DFT results

r²SCAN+rVV10 gives CsPbAs in P3m1, no. 156 a shear modulus of 12 GPa and a Young's modulus of 32 GPa.